Relaxed structures from a DFT study of Ge on Si's site next to Pt on Si's site in Si (Fd-3m)

They can include metastable forms and reference structures, such as a clean host or a free molecule. Learned potentials proposed many of the starting structures, and made any amorphous part.

A periodic cell (GePtSi214, charge -1, net moment 3 μB), relaxed in HSE06:
216
Lattice="16.3327 0 0 0 0 16.3327 0 -16.3327 0" pbc="T T T"
Pt 14.255 -2.006 0.644
Si 0.674 -15.657 0.666
Si 6.125 -15.653 0.68
Si 11.57 -15.653 0.692
Si 3.407 -12.926 0.679
Si 8.842 -12.926 0.682
Si 14.291 -12.936 0.68
Si 0.68 -10.209 0.68
Si 6.126 -10.21 0.68
Si 11.57 -10.209 0.68
Si 3.412 -7.495 0.681
Si 8.843 -7.49 0.679
Si 14.292 -7.482 0.681
Si 0.703 -4.786 0.666
Si 6.126 -4.763 0.68
Si 11.573 -4.758 0.666
Si 3.398 -2.042 0.681
Si 8.853 -2.041 0.68
Si 4.765 -14.289 2.041
Si 10.203 -14.286 2.038
Si 15.65 -14.303 2.039
Si 2.041 -11.571 2.041
Si 7.484 -11.567 2.041
Si 12.931 -11.572 2.04
Si 4.769 -8.853 2.041
Si 10.206 -8.849 2.041
Si 15.651 -8.846 2.04
Si 2.053 -6.136 2.038
Si 7.488 -6.124 2.041
Si 12.924 -6.121 2.038
Si 4.763 -3.402 2.04
Si 10.219 -3.4 2.039
Ge 15.655 -3.406 2.045
Si 2.038 -0.674 2.038
Si 7.489 -0.681 2.04
Si 12.934 -0.684 2.029
Si 3.403 -15.652 3.398
Si 8.85 -15.652 3.403
Si 14.277 -15.657 3.397
Si 0.675 -12.935 3.398
Si 6.126 -12.93 3.402
Si 11.569 -12.933 3.403
Si 3.402 -10.209 3.402
Si 8.846 -10.209 3.402
Si 14.291 -10.209 3.402
Si 0.679 -7.484 3.401
Si 6.126 -7.485 3.402
Si 11.568 -7.486 3.398
Si 3.401 -4.763 3.401
Si 8.852 -4.759 3.398
Si 14.276 -4.786 3.425
Si 0.703 -2.027 3.425
Si 6.126 -2.041 3.402
Si 11.573 -2.027 3.397
Si 2.039 -14.292 4.761
Si 7.487 -14.292 4.763
Si 12.934 -14.288 4.767
Si 4.763 -11.57 4.763
Si 10.209 -11.57 4.763
Si 15.652 -11.571 4.763
Si 2.04 -8.846 4.762
Si 7.486 -8.846 4.763
Si 12.929 -8.847 4.763
Si 4.763 -6.124 4.762
Si 10.209 -6.123 4.761
Si 15.648 -6.136 4.775
Si 2.053 -3.399 4.775
Si 7.488 -3.403 4.763
Si 12.924 -3.399 4.76
Si 4.763 -0.68 4.763
Si 10.205 -0.684 4.767
Si 15.649 -0.674 4.76
Si 0.676 -15.652 6.125
Si 6.125 -15.652 6.124
Si 11.569 -15.653 6.122
Si 3.401 -12.932 6.123
Si 8.848 -12.931 6.124
Si 14.289 -12.926 6.129
Si 0.68 -10.209 6.124
Si 6.125 -10.208 6.124
Si 11.569 -10.208 6.124
Si 3.402 -7.485 6.124
Si 8.848 -7.485 6.123
Si 14.291 -7.495 6.134
Si 0.679 -4.763 6.123
Si 6.126 -4.763 6.124
Si 11.568 -4.76 6.125
Si 3.412 -2.042 6.134
Si 8.843 -2.04 6.129
Si 14.292 -2.042 6.12
Si 4.763 -14.292 7.485
Si 10.209 -14.293 7.485
Si 15.652 -14.289 7.487
Si 2.041 -11.57 7.485
Si 7.486 -11.57 7.485
Si 12.93 -11.567 7.488
Si 15.652 -8.853 7.491
Si 4.763 -8.846 7.485
Si 10.208 -8.846 7.485
Si 2.04 -6.124 7.485
Si 7.486 -6.125 7.485
Si 12.929 -6.124 7.485
Si 4.769 -3.403 7.491
Si 10.206 -3.402 7.487
Si 15.651 -3.402 7.485
Si 2.041 -0.68 7.485
Si 7.484 -0.681 7.488
Si 12.931 -0.681 7.484
Si 3.402 -15.652 8.847
Si 8.848 -15.653 8.847
Si 14.291 -15.653 8.847
Si 0.68 -12.93 8.848
Si 6.125 -12.931 8.847
Si 11.569 -12.931 8.847
Si 3.402 -10.208 8.847
Si 8.848 -10.208 8.847
Si 14.29 -10.21 8.849
Si 0.68 -7.485 8.848
Si 6.125 -7.485 8.847
Si 11.569 -7.485 8.847
Si 3.402 -4.763 8.848
Si 8.846 -4.764 8.848
Si 14.291 -4.763 8.848
Si 0.68 -2.041 8.848
Si 6.126 -2.041 8.849
Si 11.57 -2.042 8.847
Si 2.041 -14.292 10.209
Si 7.487 -14.292 10.209
Si 12.93 -14.292 10.21
Si 4.763 -11.57 10.208
Si 10.208 -11.57 10.209
Si 15.652 -11.567 10.206
Si 2.041 -8.846 10.208
Si 7.486 -8.847 10.208
Si 12.93 -8.849 10.206
Si 4.763 -6.125 10.208
Si 10.209 -6.124 10.209
Si 15.652 -6.124 10.21
Si 2.041 -3.403 10.21
Si 7.484 -3.402 10.206
Si 12.931 -3.402 10.211
Si 4.766 -0.681 10.206
Si 10.209 -0.68 10.21
Si 15.651 -0.681 10.211
Si 0.681 -15.652 11.572
Si 6.125 -15.653 11.57
Si 11.574 -15.657 11.574
Si 3.402 -12.931 11.57
Si 8.849 -12.932 11.571
Si 14.292 -12.926 11.565
Si 0.68 -10.209 11.568
Si 6.125 -10.208 11.57
Si 11.569 -10.209 11.57
Si 3.401 -7.485 11.57
Si 8.848 -7.485 11.57
Si 14.289 -7.49 11.565
Si 0.675 -4.759 11.574
Si 6.126 -4.764 11.568
Si 11.569 -4.764 11.572
Si 3.407 -2.04 11.565
Si 8.842 -2.043 11.565
Si 14.291 -2.041 11.575
Si 4.763 -14.293 12.931
Si 10.21 -14.294 12.932
Si 15.648 -14.286 12.925
Si 2.041 -11.57 12.931
Si 7.487 -11.57 12.931
Si 12.93 -11.571 12.931
Si 4.763 -8.846 12.93
Si 10.209 -8.846 12.931
Si 15.652 -8.849 12.928
Si 2.039 -6.123 12.931
Si 7.487 -6.124 12.931
Si 12.934 -6.128 12.927
Si 4.765 -3.402 12.928
Si 10.202 -3.399 12.925
Si 15.65 -3.4 12.941
Si 2.045 -0.684 12.927
Si 7.488 -0.68 12.931
Si 12.932 -0.682 12.941
Si 3.4 -15.652 14.291
Si 8.852 -15.657 14.296
Si 14.303 -15.653 14.292
Si 0.681 -12.933 14.291
Si 6.125 -12.931 14.291
Si 11.574 -12.935 14.296
Si 3.402 -10.208 14.291
Si 8.848 -10.209 14.291
Si 14.291 -10.209 14.292
Si 0.676 -7.486 14.29
Si 6.125 -7.485 14.291
Si 11.569 -7.483 14.291
Si 3.403 -4.76 14.29
Si 8.85 -4.764 14.291
Si 14.277 -4.758 14.295
Si 11.57 -2.053 14.292
Si 0.674 -2.027 14.295
Si 6.125 -2.042 14.292
Si 15.649 -6.121 15.646
Si 2.038 -3.399 15.646
Si 2.045 -14.288 15.656
Si 7.488 -14.292 15.652
Si 12.932 -14.302 15.654
Si 4.766 -11.567 15.652
Si 10.209 -11.571 15.652
Si 15.651 -11.572 15.653
Si 2.041 -8.847 15.651
Si 7.484 -8.849 15.652
Si 12.931 -8.845 15.653
Si 4.763 -6.124 15.652
Si 10.205 -6.128 15.656
Si 7.489 -3.402 15.653
Si 12.934 -3.39 15.656
Si 4.762 -0.681 15.653
Si 10.219 -0.682 15.654
Si 15.639 -0.684 15.656

A periodic cell (GePtSi214), relaxed in HSE06:
216
Lattice="16.3327 0 0 0 0 16.3327 0 -16.3327 0" pbc="T T T"
Si 0.645 -15.533 0.539
Si 6.122 -15.655 0.677
Si 11.602 -15.659 0.663
Si 3.431 -12.891 0.684
Si 8.856 -12.942 0.678
Si 14.286 -12.889 0.685
Si 0.686 -10.197 0.683
Si 6.137 -10.211 0.682
Si 11.559 -10.203 0.682
Si 3.418 -7.498 0.683
Si 8.822 -7.5 0.685
Si 14.285 -7.499 0.686
Si 0.692 -4.816 0.699
Si 6.119 -4.753 0.68
Si 11.518 -4.827 0.693
Ge 14.314 -2.277 0.66
Si 3.381 -2.036 0.672
Si 8.852 -2.04 0.679
Si 1.958 -0.658 1.948
Si 4.758 -14.293 2.034
Si 10.228 -14.304 2.031
Si 15.648 -14.261 2.019
Si 2.048 -11.557 2.043
Si 7.491 -11.583 2.039
Si 12.922 -11.549 2.05
Si 4.776 -8.854 2.044
Si 10.195 -8.85 2.045
Si 15.653 -8.849 2.049
Si 7.478 -6.118 2.043
Si 4.751 -3.393 2.038
Si 10.206 -3.408 2.04
Si 7.487 -0.681 2.039
Si 12.981 -0.7 1.991
Si 2.06 -6.155 2.055
Si 12.92 -6.149 2.051
Si 15.679 -3.526 2.121
Si 3.359 -15.657 3.356
Si 8.858 -15.657 3.395
Si 14.308 -15.659 3.37
Si 0.686 -12.92 3.399
Si 6.125 -12.941 3.401
Si 11.573 -12.934 3.398
Si 3.409 -10.205 3.409
Si 8.843 -10.218 3.405
Si 14.29 -10.203 3.413
Si 0.683 -7.497 3.416
Si 6.125 -7.483 3.406
Si 11.558 -7.499 3.413
Si 3.402 -4.763 3.402
Si 8.842 -4.76 3.408
Si 0.671 -2.039 3.376
Si 6.119 -2.039 3.399
Si 11.596 -2.048 3.376
Si 14.278 -4.827 3.454
Si 12.941 -14.304 4.744
Si 2.039 -3.39 4.75
Si 4.74 -0.676 4.738
Si 10.222 -0.69 4.75
Si 2.037 -14.294 4.752
Si 7.492 -14.299 4.759
Si 4.768 -11.575 4.763
Si 10.209 -11.578 4.763
Si 15.652 -11.569 4.765
Si 2.047 -8.852 4.774
Si 12.926 -8.85 4.777
Si 7.486 -8.849 4.763
Si 15.655 -6.158 4.799
Si 4.763 -6.121 4.767
Si 10.204 -6.123 4.767
Si 7.479 -3.399 4.767
Si 12.932 -3.408 4.765
Si 15.652 -0.684 4.75
Si 0.679 -15.656 6.116
Si 6.118 -15.656 6.112
Si 11.576 -15.657 6.114
Si 3.404 -12.938 6.118
Si 8.847 -12.936 6.124
Si 14.293 -12.942 6.116
Si 0.682 -10.213 6.13
Si 6.125 -10.209 6.124
Si 11.567 -10.218 6.128
Si 3.402 -7.48 6.13
Si 8.845 -7.487 6.126
Si 14.286 -7.5 6.149
Si 0.679 -4.753 6.12
Si 6.122 -4.761 6.13
Si 11.564 -4.76 6.13
Si 3.4 -2.039 6.119
Si 8.849 -2.041 6.123
Si 14.292 -2.04 6.12
Si 4.767 -14.294 7.482
Si 10.213 -14.299 7.48
Si 15.654 -14.297 7.483
Si 2.045 -11.577 7.484
Si 7.488 -11.57 7.483
Si 12.932 -11.583 7.481
Si 15.655 -8.851 7.494
Si 4.764 -8.845 7.485
Si 10.208 -8.849 7.486
Si 2.042 -6.109 7.486
Si 7.484 -6.124 7.487
Si 12.929 -6.118 7.493
Si 4.76 -3.396 7.488
Si 10.205 -3.399 7.493
Si 15.653 -3.396 7.487
Si 2.041 -0.679 7.484
Si 7.483 -0.68 7.489
Si 12.933 -0.681 7.485
Si 3.403 -15.652 8.846
Si 14.294 -15.655 8.849
Si 0.683 -12.936 8.845
Si 6.129 -12.931 8.843
Si 11.57 -12.94 8.847
Si 3.404 -10.208 8.843
Si 8.847 -10.208 8.847
Si 14.289 -10.211 8.834
Si 0.681 -7.473 8.843
Si 6.123 -7.484 8.848
Si 11.565 -7.482 8.847
Si 8.841 -4.761 8.85
Si 8.86 -15.656 8.854
Si 3.399 -4.751 8.855
Si 14.291 -4.753 8.853
Si 0.679 -2.035 8.852
Si 6.114 -2.037 8.858
Si 11.573 -2.039 8.853
Si 2.045 -14.294 10.211
Si 7.489 -14.294 10.205
Si 12.938 -14.293 10.213
Si 4.768 -11.568 10.203
Si 10.209 -11.575 10.203
Si 15.66 -11.552 10.188
Si 12.927 -8.854 10.195
Si 2.047 -8.833 10.196
Si 7.486 -8.845 10.207
Si 4.764 -6.115 10.208
Si 10.205 -6.121 10.209
Si 15.648 -6.119 10.211
Si 2.033 -3.394 10.223
Si 7.484 -3.396 10.211
Si 12.934 -3.392 10.221
Si 4.742 -0.68 10.229
Si 10.233 -0.676 10.232
Si 15.654 -0.676 10.219
Si 14.287 -12.89 11.539
Si 6.125 -15.652 11.568
Si 11.616 -15.657 11.613
Si 0.678 -15.642 11.58
Si 3.407 -12.926 11.565
Si 8.853 -12.938 11.567
Si 0.685 -10.191 11.552
Si 6.129 -10.208 11.568
Si 11.562 -10.205 11.562
Si 3.406 -7.48 11.565
Si 8.841 -7.479 11.57
Si 14.288 -7.497 11.554
Si 0.677 -4.762 11.581
Si 6.116 -4.751 11.573
Si 11.57 -4.762 11.569
Si 3.361 -2.027 11.611
Si 8.852 -2.039 11.571
Si 14.299 -2.036 11.591
Si 4.761 -14.294 12.926
Si 10.219 -14.294 12.934
Si 15.681 -14.204 12.888
Si 7.487 -11.577 12.926
Si 12.929 -11.556 12.923
Si 2.063 -11.531 12.909
Si 10.197 -8.852 12.925
Si 4.775 -8.833 12.925
Si 15.653 -8.844 12.922
Si 12.917 -6.154 12.912
Si 2.04 -6.126 12.931
Si 7.486 -6.109 12.93
Si 4.749 -3.394 12.939
Si 10.222 -3.39 12.933
Si 7.488 -0.679 12.931
Si 15.629 -3.418 12.957
Si 1.967 -0.678 13.005
Si 13.024 -0.658 13.013
Si 8.855 -15.656 14.292
Si 3.391 -15.642 14.293
Si 14.432 -15.529 14.325
Si 0.702 -12.868 14.269
Si 6.126 -12.936 14.289
Si 11.572 -12.919 14.285
Si 3.42 -10.191 14.286
Si 8.841 -10.212 14.289
Si 14.289 -10.197 14.285
Si 0.682 -7.492 14.289
Si 6.128 -7.473 14.291
Si 11.555 -7.497 14.288
Si 3.39 -4.762 14.294
Si 8.852 -4.753 14.292
Si 14.273 -4.815 14.28
Si 6.12 -2.035 14.293
Si 11.596 -2.038 14.301
Si 0.58 -2.056 14.392
Si 2.081 -14.206 15.623
Si 4.783 -11.553 15.644
Si 15.656 -11.546 15.648
Si 7.478 -8.851 15.649
Si 10.173 -6.158 15.649
Si 12.852 -3.524 15.626
Si 4.752 -0.677 15.65
Si 7.489 -14.297 15.65
Si 12.951 -14.26 15.655
Si 10.206 -11.568 15.652
Si 2.05 -8.844 15.651
Si 12.922 -8.849 15.651
Si 4.761 -6.119 15.656
Si 15.648 -6.147 15.656
Si 2.015 -3.419 15.675
Si 7.485 -3.396 15.652
Si 10.221 -0.683 15.652
Pt 15.578 -0.665 15.722

A periodic cell (GePtSi214, charge +1, net moment 1 μB), relaxed in HSE06:
216
Lattice="16.3327 0 0 0 0 16.3327 0 -16.3327 0" pbc="T T T"
Si 0.681 -15.653 0.682
Si 6.123 -15.652 0.671
Si 11.567 -15.653 0.68
Si 3.404 -12.931 0.674
Si 8.844 -12.931 0.676
Si 14.29 -12.931 0.679
Si 0.681 -10.215 0.673
Si 6.124 -10.209 0.679
Si 11.566 -10.21 0.678
Si 3.403 -7.488 0.682
Si 8.846 -7.487 0.682
Si 14.287 -7.495 0.69
Si 0.682 -4.768 0.687
Si 6.126 -4.765 0.684
Si 11.564 -4.766 0.687
Si 3.408 -2.043 0.685
Si 8.847 -2.043 0.68
Si 14.289 -2.044 0.686
Si 4.768 -14.29 2.034
Si 10.204 -14.291 2.038
Si 15.653 -14.289 2.038
Si 2.045 -11.567 2.034
Si 7.486 -11.568 2.039
Si 12.93 -11.567 2.038
Si 4.765 -8.846 2.041
Si 10.208 -8.847 2.041
Si 15.654 -8.849 2.039
Si 2.044 -6.125 2.046
Si 7.486 -6.125 2.044
Si 12.929 -6.126 2.045
Si 4.768 -3.402 2.048
Si 10.203 -3.403 2.044
Si 15.653 -3.404 2.043
Si 2.046 -0.68 2.04
Si 7.484 -0.679 2.04
Si 12.928 -0.68 2.041
Si 3.408 -15.649 3.396
Si 8.847 -15.65 3.403
Si 14.29 -15.649 3.396
Si 0.682 -12.922 3.392
Si 6.125 -12.928 3.399
Si 11.564 -12.928 3.396
Si 3.403 -10.206 3.4
Si 8.846 -10.206 3.401
Si 14.287 -10.199 3.393
Si 0.681 -7.483 3.405
Si 6.124 -7.484 3.404
Si 11.566 -7.483 3.405
Si 3.404 -4.762 3.407
Si 8.843 -4.762 3.407
Si 14.29 -4.762 3.403
Si 0.682 -2.039 3.398
Si 6.127 -2.04 3.408
Si 11.564 -2.039 3.4
Si 2.052 -14.277 4.745
Si 15.659 -11.548 4.743
Si 7.486 -14.289 4.761
Si 12.93 -14.285 4.755
Si 4.766 -11.565 4.76
Si 10.208 -11.567 4.761
Si 2.044 -8.841 4.763
Si 7.486 -8.844 4.763
Si 12.929 -8.843 4.762
Si 4.766 -6.121 4.767
Si 10.206 -6.122 4.766
Si 15.647 -6.12 4.768
Si 2.038 -3.396 4.765
Si 7.488 -3.398 4.771
Si 12.921 -3.403 4.756
Si 4.763 -0.673 4.766
Si 10.212 -0.679 4.767
Si 15.654 -0.676 4.753
Si 0.68 -15.629 6.094
Si 6.128 -15.65 6.125
Si 11.576 -15.64 6.126
Si 3.406 -12.924 6.121
Si 8.847 -12.927 6.122
Si 14.28 -12.892 6.087
Si 0.682 -10.201 6.12
Si 6.126 -10.204 6.123
Si 11.564 -10.201 6.122
Si 3.404 -7.48 6.126
Si 8.843 -7.481 6.126
Si 14.29 -7.485 6.126
Si 0.686 -4.758 6.13
Si 6.123 -4.758 6.13
Si 11.569 -4.761 6.127
Si 3.398 -2.041 6.127
Si 8.854 -2.038 6.131
Si 14.281 -2.031 6.106
Si 15.674 -14.226 7.424
Si 4.773 -14.28 7.481
Si 10.208 -14.289 7.485
Si 2.051 -11.555 7.478
Si 7.487 -11.565 7.484
Si 12.929 -11.559 7.48
Si 4.768 -8.84 7.486
Si 10.203 -8.844 7.485
Si 15.653 -8.845 7.484
Si 2.038 -6.123 7.492
Si 7.488 -6.117 7.49
Si 12.921 -6.132 7.485
Si 4.759 -3.394 7.494
Si 10.22 -3.395 7.493
Si 15.593 -3.415 7.473
Si 7.489 -0.678 7.487
Si 12.949 -0.677 7.491
Si 2.05 -0.621 7.466
Si 8.85 -15.652 8.847
Si 3.418 -15.639 8.847
Si 14.336 -15.568 8.776
Si 0.682 -12.908 8.834
Si 6.131 -12.927 8.846
Si 11.572 -12.928 8.835
Si 3.408 -10.202 8.845
Si 8.847 -10.208 8.845
Si 14.289 -10.202 8.844
Si 0.682 -7.49 8.848
Si 6.127 -7.48 8.847
Si 11.564 -7.488 8.849
Si 3.398 -4.761 8.847
Si 8.854 -4.757 8.85
Si 6.129 -2.039 8.849
Si 14.281 -4.782 8.857
Ge 0.681 -2.034 8.852
Si 11.587 -2.031 8.857
Si 2.017 -14.302 10.182
Si 7.488 -14.292 10.207
Si 12.944 -14.288 10.208
Si 4.757 -11.577 10.202
Si 10.211 -11.571 10.208
Si 15.653 -11.56 10.204
Si 2.046 -8.847 10.208
Si 7.484 -8.848 10.209
Si 12.928 -8.847 10.208
Si 4.763 -6.122 10.215
Si 10.211 -6.122 10.209
Si 15.654 -6.135 10.212
Si 7.489 -3.401 10.21
Si 12.948 -3.398 10.211
Si 4.766 -0.681 10.207
Si 10.212 -0.68 10.208
Pt 15.517 -0.657 10.234
Si 2.05 -3.421 10.267
Si 0.644 -15.683 11.535
Si 6.127 -15.653 11.567
Si 11.586 -15.66 11.56
Si 3.389 -12.942 11.567
Si 8.853 -12.936 11.567
Si 14.289 -12.917 11.563
Si 0.681 -10.205 11.568
Si 6.123 -10.217 11.568
Si 11.567 -10.208 11.568
Si 3.408 -7.492 11.571
Si 8.847 -7.486 11.571
Si 14.289 -7.491 11.572
Si 0.679 -4.793 11.591
Si 6.128 -4.763 11.571
Si 11.575 -4.763 11.581
Si 3.417 -2.041 11.581
Si 8.85 -2.041 11.569
Si 14.333 -2.113 11.654
Si 4.757 -14.298 12.922
Si 10.22 -14.297 12.924
Si 15.622 -14.306 12.915
Si 2.038 -11.573 12.924
Si 7.487 -11.577 12.926
Si 12.926 -11.565 12.931
Si 4.768 -8.854 12.93
Si 10.204 -8.851 12.93
Si 15.653 -8.849 12.932
Si 2.052 -6.142 12.944
Si 7.486 -6.127 12.932
Si 12.93 -6.134 12.936
Si 4.773 -3.407 12.941
Si 10.208 -3.403 12.932
Si 2.015 -0.706 12.917
Si 7.488 -0.681 12.929
Si 12.943 -0.68 12.934
Si 15.673 -3.465 12.995
Si 3.388 -15.653 14.278
Si 8.853 -15.654 14.285
Si 14.289 -15.658 14.303
Si 0.685 -12.944 14.276
Si 6.122 -12.936 14.285
Si 11.57 -12.932 14.289
Si 3.404 -10.214 14.289
Si 8.843 -10.212 14.29
Si 14.29 -10.209 14.29
Si 0.681 -7.496 14.299
Si 6.125 -7.489 14.292
Si 11.564 -7.492 14.293
Si 3.406 -4.767 14.296
Si 8.846 -4.766 14.294
Si 14.279 -4.802 14.33
Si 0.681 -2.053 14.312
Si 11.572 -2.053 14.294
Si 6.13 -2.042 14.294
Si 2.038 -14.297 15.648
Si 7.487 -14.294 15.644
Si 4.766 -11.573 15.648
Si 10.207 -11.571 15.649
Si 15.648 -11.579 15.641
Si 4.757 -0.685 15.643
Si 12.926 -14.29 15.655
Si 2.045 -8.854 15.653
Si 12.929 -8.85 15.653
Si 7.486 -8.849 15.652
Si 4.766 -6.128 15.656
Si 10.207 -6.127 15.654
Si 15.658 -6.145 15.673
Si 2.051 -3.41 15.665
Si 7.487 -3.404 15.655
Si 12.929 -3.408 15.662
Si 10.21 -0.68 15.65
Si 15.653 -0.684 15.661

A periodic cell (GePtSi214, charge +2), relaxed in HSE06:
216
Lattice="16.3327 0 0 0 0 16.3327 0 -16.3327 0" pbc="T T T"
Si 6.127 -15.652 0.683
Si 11.567 -15.652 0.681
Si 0.681 -15.65 0.682
Si 3.403 -12.929 0.682
Si 8.847 -12.929 0.681
Si 14.291 -12.928 0.681
Si 0.681 -10.206 0.683
Si 6.125 -10.208 0.681
Si 11.568 -10.208 0.681
Si 3.403 -7.487 0.68
Si 8.847 -7.486 0.681
Si 14.29 -7.488 0.683
Si 0.681 -4.766 0.681
Si 6.126 -4.764 0.68
Si 11.567 -4.765 0.682
Si 3.405 -2.042 0.681
Si 8.845 -2.042 0.683
Si 14.288 -2.042 0.682
Si 4.765 -14.289 2.041
Si 10.206 -14.29 2.041
Si 15.652 -14.29 2.04
Si 2.043 -11.572 2.045
Si 7.486 -11.568 2.041
Si 12.929 -11.568 2.041
Si 4.764 -8.848 2.041
Si 10.207 -8.847 2.041
Si 15.65 -8.844 2.045
Si 2.042 -6.126 2.039
Si 7.487 -6.126 2.041
Si 12.928 -6.126 2.042
Si 4.765 -3.403 2.039
Si 10.21 -3.405 2.045
Si 15.651 -3.404 2.037
Si 2.043 -0.68 2.037
Si 7.483 -0.679 2.045
Si 12.929 -0.681 2.04
Si 3.401 -15.655 3.4
Si 8.844 -15.652 3.4
Si 14.285 -15.646 3.395
Si 0.675 -12.934 3.407
Si 6.125 -12.93 3.403
Si 11.567 -12.928 3.401
Si 3.403 -10.209 3.402
Si 8.847 -10.208 3.402
Si 14.29 -10.206 3.4
Si 0.687 -7.483 3.406
Si 6.126 -7.488 3.401
Si 11.569 -7.486 3.403
Si 3.41 -4.771 3.394
Si 8.848 -4.764 3.402
Si 14.294 -4.762 3.4
Si 0.681 -2.042 3.392
Si 6.122 -2.048 3.406
Si 11.573 -2.036 3.407
Si 2.043 -3.404 4.744
Si 15.652 -0.68 4.745
Si 2.053 -14.294 4.766
Si 7.486 -14.289 4.762
Si 12.928 -14.289 4.761
Si 4.765 -11.569 4.762
Si 10.207 -11.568 4.763
Si 15.653 -11.564 4.759
Si 2.042 -8.849 4.762
Si 7.487 -8.848 4.763
Si 12.928 -8.847 4.762
Si 4.765 -6.127 4.762
Si 10.207 -6.126 4.762
Si 15.641 -6.125 4.763
Si 7.488 -3.403 4.762
Si 12.933 -3.414 4.766
Si 4.764 -0.67 4.763
Si 10.202 -0.681 4.759
Si 0.651 -15.655 6.124
Si 6.127 -15.655 6.127
Si 11.556 -15.645 6.112
Si 3.4 -12.928 6.127
Si 8.845 -12.929 6.124
Si 14.284 -12.918 6.112
Si 0.681 -10.208 6.122
Si 6.126 -10.209 6.124
Si 11.567 -10.207 6.124
Si 3.41 -7.494 6.118
Si 8.848 -7.487 6.124
Si 14.294 -7.489 6.127
Si 0.713 -4.77 6.119
Si 6.133 -4.771 6.117
Si 11.567 -4.761 6.127
Si 3.408 -2.074 6.119
Si 8.846 -2.042 6.122
Si 14.293 -2.012 6.124
Si 4.761 -14.294 7.475
Si 10.204 -14.29 7.485
Si 15.654 -14.265 7.476
Si 2.043 -11.564 7.485
Si 7.483 -11.572 7.484
Si 12.929 -11.566 7.485
Si 15.651 -8.852 7.485
Si 4.765 -8.849 7.485
Si 10.21 -8.844 7.484
Si 2.043 -6.145 7.484
Si 7.488 -6.126 7.485
Si 12.933 -6.122 7.475
Si 4.783 -3.404 7.484
Si 10.202 -3.404 7.485
Si 15.647 -3.42 7.468
Si 2.059 -0.676 7.468
Si 7.491 -0.68 7.485
Si 12.904 -0.683 7.476
Si 8.846 -15.65 8.846
Si 14.258 -15.62 8.786
Si 0.68 -12.917 8.848
Si 11.566 -12.927 8.839
Si 3.405 -10.208 8.847
Si 8.845 -10.206 8.846
Si 14.288 -10.207 8.846
Si 0.681 -7.497 8.846
Si 6.122 -7.483 8.84
Si 3.408 -4.77 8.814
Si 8.846 -4.766 8.847
Pt 0.7 -2.062 8.827
Si 6.136 -2.042 8.846
Si 11.556 -2.041 8.848
Si 3.403 -15.655 8.876
Si 6.121 -12.934 8.853
Si 11.573 -7.482 8.853
Si 14.293 -4.764 8.876
Si 2.051 -14.265 10.206
Si 7.487 -14.29 10.208
Si 12.922 -14.283 10.221
Si 4.768 -11.564 10.207
Si 10.206 -11.568 10.21
Si 15.651 -11.562 10.209
Si 2.043 -8.852 10.209
Si 7.483 -8.844 10.209
Si 12.929 -8.849 10.208
Si 4.764 -6.125 10.219
Si 10.202 -6.129 10.207
Si 15.652 -6.144 10.208
Si 2.059 -3.42 10.213
Si 7.491 -3.404 10.209
Si 12.904 -3.412 10.206
Si 4.782 -0.68 10.208
Si 10.2 -0.68 10.209
Ge 15.609 -0.637 10.251
Si 11.563 -15.655 11.567
Si 0.741 -15.62 11.602
Si 6.132 -15.646 11.575
Si 3.415 -12.918 11.576
Si 8.847 -12.928 11.569
Si 14.293 -12.925 11.567
Si 0.681 -10.207 11.572
Si 6.127 -10.206 11.57
Si 11.567 -10.208 11.57
Si 3.4 -7.489 11.566
Si 8.844 -7.488 11.57
Si 14.285 -7.493 11.575
Si 0.651 -4.764 11.567
Si 6.127 -4.762 11.566
Si 11.556 -4.776 11.576
Si 14.258 -2.102 11.602
Si 3.403 -2.012 11.567
Si 8.846 -2.042 11.572
Si 4.767 -14.289 12.932
Si 10.206 -14.289 12.932
Si 15.639 -14.283 12.938
Si 2.042 -11.566 12.931
Si 7.486 -11.568 12.931
Si 12.928 -11.567 12.932
Si 4.765 -8.847 12.932
Si 10.206 -8.848 12.931
Si 15.652 -8.849 12.931
Si 2.053 -6.122 12.927
Si 7.486 -6.126 12.932
Si 12.928 -6.128 12.932
Si 4.761 -3.414 12.927
Si 10.204 -3.403 12.931
Si 7.487 -0.681 12.931
Si 12.922 -0.668 12.938
Si 15.654 -3.412 12.956
Si 2.051 -0.683 12.956
Si 8.846 -15.652 14.293
Si 14.293 -15.655 14.297
Si 3.415 -15.645 14.304
Si 0.688 -12.927 14.294
Si 6.127 -12.928 14.293
Si 11.569 -12.93 14.291
Si 3.403 -10.207 14.293
Si 8.847 -10.208 14.292
Si 14.291 -10.208 14.293
Si 0.675 -7.482 14.287
Si 6.124 -7.486 14.291
Si 11.567 -7.488 14.293
Si 3.4 -4.761 14.293
Si 8.845 -4.765 14.293
Si 14.284 -4.776 14.304
Si 0.68 -2.041 14.304
Si 6.121 -2.036 14.287
Si 11.566 -2.049 14.294
Si 2.043 -8.844 15.65
Si 7.483 -3.405 15.65
Si 2.042 -14.29 15.656
Si 7.486 -14.29 15.654
Si 12.928 -14.289 15.654
Si 4.764 -11.568 15.653
Si 10.207 -11.568 15.653
Si 15.65 -11.568 15.654
Si 7.486 -8.847 15.653
Si 12.929 -8.848 15.654
Si 4.765 -6.126 15.653
Si 10.207 -6.126 15.653
Si 15.653 -6.129 15.658
Si 2.043 -3.404 15.658
Si 12.929 -3.403 15.656
Si 4.768 -0.681 15.658
Si 10.206 -0.678 15.654
Si 15.651 -0.68 15.66
